Simulation summary

According to HSE06 hybrid DFT, RhNi4CuAl6 in Amm2 has a D(E) averaged from about 0.4 eV below to about 0.4 eV above E_F of 0.280 states/eV per atom.
At the optB88-vdW level, Au substituting for Zn in La4Ag3Zn in P4/mmm (1 in 4) shows a D(E) averaged from about 0.4 eV below to about 0.4 eV above E_F of 1.105 states/eV per atom.
According to HSE06 hybrid DFT, Zn substituting for Ga in Y2Ir3Ga in R-3m (1 in 4) has a D(E) averaged from about 0.4 eV below to about 0.4 eV above E_F of 0.455 states/eV per atom.
At the HSE12s level, monoclinic Ca₃Ag₂Zn₇ in C2/m, no. 12 shows a D(E) averaged from about 0.4 eV below to about 0.4 eV above E_F of 0.386 states/eV per atom.
At the r2SCAN+D3(BJ) level, trigonal Nb₆Si₃S₃TeSe₂ in P31m, no. 157 shows a D(E) averaged from about 0.4 eV below to about 0.4 eV above E_F of 0.386 states/eV per atom and an enthalpy of mixing ΔH_mix from the P3m1 end members Nb₂SiSTe and Nb₂SiSSe of 0.606 meV atom⁻¹.
According to r2SCAN+rVV10, a neutral Ti-on-W antisite in W2TiMoTe8 in P-6m2 (36-atom cell) has a D(E) averaged from about 0.4 eV below to about 0.4 eV above E_F of 0.363 states/eV per atom.
At the DFT (PBEsol) level, trigonal YbPdTl in P31m, no. 157 (remark: doubtful: the average over energy may be far from the value at the Fermi level itself, and can even change the other way) shows a D(E) averaged from about 0.4 eV below to about 0.4 eV above E_F of 3.834 states/eV per atom.
At the r2SCAN meta-GGA level, the point defect Sn_Se (site 4 of 4) in 6R-tantalum diselenide in R3m, no. 160 (6.25% Sn) (remark: doubtful: the cells may differ in a second way, such as a distortion that only some of them made, so their differences needn't come from the stated change) shows a D(E) averaged from about 0.4 eV below to about 0.4 eV above E_F of 0.506 states/eV per atom.
According to r2SCAN meta-GGA, the neutral point defect V_O (next to 2 Cu and 1 Ru) in orthorhombic RuCuO₄ in Pnc2, no. 30 (24-atom cell) has a D(E) averaged from about 0.4 eV below to about 0.4 eV above E_F of 0.595 states/eV per atom.
According to r2SCAN+SOC, the neutral point defect Al_Sc in trigonal Sc₃AgAl₃Ge₂ in P31m, no. 157 (27-atom cell) has a D(E) averaged from about 0.4 eV below to about 0.4 eV above E_F of 0.456 states/eV per atom.
According to LAK, orthorhombic TiCu₃AgAl in Amm2, no. 38 has a D(E) averaged from about 0.4 eV below to about 0.4 eV above E_F of 0.321 states/eV per atom.
At the HSE06 hybrid DFT level, Lu substituting for Y in Y2Zn2In in P4/mbm (1 in 12) shows a D(E) averaged from about 0.4 eV below to about 0.4 eV above E_F of 0.534 states/eV per atom.
According to r2SCAN meta-GGA, the point defect Cd_Ga in orthorhombic RuPdGaAl in Pmmm, no. 47 (1 in 8) has a D(E) averaged from about 0.4 eV below to about 0.4 eV above E_F of 0.256 states/eV per atom.
According to r2SCAN meta-GGA, tetragonal CePdSb₂ in P4/nmm, no. 129 has a D(E) averaged from about 0.4 eV below to about 0.4 eV above E_F of 1.595 states/eV per atom.
At the HISS level, rhombohedral Ta₆Ru₇ in R3̄m, no. 166 shows a D(E) averaged from about 0.4 eV below to about 0.4 eV above E_F of 0.894 states/eV per atom.
According to r2SCAN meta-GGA, the point defect F_O in trigonal La₉Al₃O₂ in P3̄m1, no. 164 (1 in 4) has a D(E) averaged from about 0.4 eV below to about 0.4 eV above E_F of 0.889 states/eV per atom.
At the OFR2 level, the point defect Sn_Ga in hexagonal Sc₃GaO in P6₃/mmc, no. 194 (1 in 6) shows a D(E) averaged from about 0.4 eV below to about 0.4 eV above E_F of 0.802 states/eV per atom.
According to r2SCAN+SOC, orthorhombic HfZrCuSi₄ in Cmcm, no. 63 has a D(E) averaged from about 0.4 eV below to about 0.4 eV above E_F of 0.251 states/eV per atom.
At the DFT (PBEsol) level, the neutral point defect V_Sc in rhombohedral YScAsSe in R3m, no. 160 (28-atom cell) shows a D(E) averaged from about 0.4 eV below to about 0.4 eV above E_F of 0.423 states/eV per atom.
At the DFT (PBEsol) level, a neutral Fe vacancy in ScVFe4 in F-43m (24-atom cell) (remark: doubtful) shows a D(E) averaged from about 0.4 eV below to about 0.4 eV above E_F of 1.115 states/eV per atom, a spin polarization ratio near the Fermi energy of -11.74 %, a M_tot per cell of 15.44 Bohr magnetons and a largest on-site spin moment of 1.689 Bohr magnetons.
According to DFT (PBEsol), the point defect Sr_Mo in β-molybdenum digermanide in I4/mmm, no. 139 (1 in 9) has a D(E) averaged from about 0.4 eV below to about 0.4 eV above E_F of 0.299 states/eV per atom.
At the DFT (PBEsol) level, the neutral point defect V_Mg in cubic MgPtAs in F4̄3m, no. 216 (48-atom cell) shows a D(E) averaged from about 0.4 eV below to about 0.4 eV above E_F of 0.409 states/eV per atom.
According to DFT (PBEsol), tetragonal Sr₃Nb₂O₇ in I4/mmm, no. 139 has a D(E) averaged from about 0.4 eV below to about 0.4 eV above E_F of 0.227 states/eV per atom.
According to BEEF-vdW, Au2CuAgGe8P8 in P2 has a D(E) averaged from about 0.4 eV below to about 0.4 eV above E_F of 0.325 states/eV per atom.